Co3AgCu3 [R3m], (11-20) surface, 5.1 Å film by DFT (LDA) => net magnetic moment μ 0.7 μB/atom
rhombohedral CdCN2 (cadmium cyanamide) [R-3m], Fe(Cd) defect, 1 in every 13 substituted by r2SCAN+rVV10 (remark: doubtful: the run may have ended in a false, metastable or unconverged electronic or spin state) => calculated maximum bandgap in the neighbourhood of the Fermi energy 1.530 eV, calculated HOMO-LUMO gap 0.000 eV
Sr2Au2Al [Fdd2], (100) surface, 8.1 Å film by DFT-PBEsol => work function Φ 3.0 eV
rhombohedral Mg2Rh3Ge2 [R-3m] by PET-MAD-S 1.6 (machine-learned potential) => volume per atom 16 Å3/atom
tetragonal SrNi4In2 [I4/mcm], Pb(In) defect, 1 in every 8 substituted by SCAN+rVV10 => electronic DOS in a window of about ±0.4 eV centered on the Fermi energy 0.904 states/eV per atom
hexagonal ordered Ba0.5Ca0.5GaSi [P63/mmc], Si(Ga)^{0} defect, 36-atom simulation cell, with respect to the elemental phases by r2SCAN+SOC => formation energy E_f 0.4 eV
KBaSb [F-43m], Si substituting for Sb, 1 in 8 by DFT (r2SCAN) => ΔE_sub 3.2 eV
orthorhombic La3Mn2N5 [Immm], (010)-oriented surface, 3.7 Å thick film by hybrid DFT (HSE06) (remark: not the ground state; doubtful) => CBM depth below vacuum 2.6 eV
trigonal ordered Cs0.5Rb0.5CdP [P-3m1], (11-20)-oriented surface, 6.6 Å thick film by DFT (r2SCAN) => CBM depth below vacuum 2.8 eV
V5Al2 [C2/m], (100) surface, 13.7 Å film by OFR2 (remark: doubtful: it includes the strain energy of another functional's geometry) => surface energy 2.6 J/m2
cubic Fe11Si5 [Pm-3m], Sn(Fe) defect (next to 8 Fe), with 9.09% tin by DFT-PBEsol => electronic DOS in a window of about ±0.4 eV centered on the Fermi energy 0.654 states/eV per atom, spin polarisation in the vicinity of the Fermi level 34.19 %, net spin magnetic moment per cell 8.215 μB, maximum local spin moment 2.631 μB
NiCu2Al [I4/mmm], (100) surface, 7.0 Å film by DFT-PBEsol => surface energy 2.0 J/m2
rhombohedral Co3Al4 [R3m] by DFT-PBEsol => net magnetic moment μ 0.4 μB/atom
rhombohedral BaRa2Al3Si3H3 [R3] by SCAN => electron effective mass 0.31 m_0
tetragonal SrAuAs [I41md], (100)-oriented surface, 8.8 Å thick film by PBEsol+D3(BJ) => work function Φ 3.1 eV
monoclinic Pb2CN2Cl2 [C2/m] by hybrid DFT (HSE06) => formation energy from the elements -0.5 eV per atom
monoclinic Pt3PdCoNiSi6 [Pm] by HISS => calculated bandgap energy 0.0 eV
pseudowollastonite-type strontium metasilicate, S(O) defect (site 4 of 5), 1 in every 18 substituted by BEEF-vdW (remark: doubtful: it includes the strain energy of another functional's geometry) => ΔE_sub 3.1 eV
AuInBi [P3m1], Zn substituting for In (site 1 of 3), 1 in 12 by DFT (r2SCAN) => ΔE_sub 0.2 eV
Na2LaSbTe3S [Pm] by DFT (r2SCAN) => formation energy from the elements -1.2 eV per atom
Ta5V2C7 [R-3m], P substituting for C (site 4 of 4), 4.76% P by rev-vdW-DF2 => electronic DOS in a window of about ±0.4 eV centered on the Fermi energy 0.391 states/eV per atom
monoclinic GaAlNAs [Cm], Pb(Ga) defect (next to 3 N), 1 in every 9 substituted by DFT (LDA) => electronic DOS in a window of about ±0.4 eV centered on the Fermi energy 0.149 states/eV per atom
rhombohedral LiOsF6 [R-3], (10-10)-oriented surface, 4.6 Å thick film by PBEsol+SOC => maximum local spin moment 1.999 μB, highest atom-resolved orbital moment m_L in absolute value 0.162 μB
orthorhombic YScSb2 [Pmmn], (001)-oriented surface, 8.4 Å thick film by DFT-PBEsol => work function Φ 4.0 eV
Zr8ZnN4 [P-1], neutral N vacancy, 26-atom cell by DFT (r2SCAN) => electronic DOS in a window of about ±0.4 eV centered on the Fermi energy 0.621 states/eV per atom
trigonal CaMg8Y3 [P3m1], La(Y) defect (next to 3 Ca, 12 Mg and 1 Y), 1 in every 9 substituted by TASK => electronic DOS in a window of about ±0.4 eV centered on the Fermi energy 0.656 states/eV per atom
trigonal TiV3C2P2 [P3m1], As(P) defect (next to 3 Ti and 3 V), 1 in every 8 substituted by DFT-PBEsol => ΔE_sub 0.7 eV
triclinic Mo2RuTe4 [P-1], (100)-oriented surface, 13.8 Å thick film by HSEsol (remark: doubtful: it includes the strain energy of another functional's geometry) => surface energy 0.3 J/m2
Sc4Al3N7 [R3m], C substituting for N (site 2 of 7), 14.3% C by AM05 (remark: doubtful) => net spin magnetic moment per cell 0.074 μB, maximum local spin moment 0.031 μB
Ta2Te3, I(Te) defect (site 1 of 3) in a sheet, 1 in every 18 substituted by DFT (r2SCAN) => electronic DOS in a window of about ±0.4 eV centered on the Fermi energy 0.302 states/eV per atom
tetragonal Ni2AgCuIn8 [P422] by hybrid DFT (HSE06) (remark: doubtful: it includes the strain energy of another functional's geometry) => formation energy from the elements -0.1 eV per atom
Y7Co2Te2 [Imm2], S substituting for Te (8-fold site), 1 in 6 by r2SCAN+rVV10+SOC => electronic DOS in a window of about ±0.4 eV centered on the Fermi energy 0.840 states/eV per atom